DFT results

Within optB88-vdW//r2SCAN+rVV10, the reaction Ru(EtCp)2 → C14H17Ru* + H* (by C-H scission, on the surface's metal atoms; Ru(EtCp)2 = bis(ethylcyclopentadienyl)ruthenium) at a full inhibitor layer of benzaldehyde (bound by benzaldehyde → benzaldehyde*; 2.2 per nm²) on clean (100) surface of TiN (A = 1.78 nm² per cell) (remark: not checked against measurements; other bonds change too) is found to have a reaction energy to the adsorbed products, relative to the separated reactants of 0.54 eV.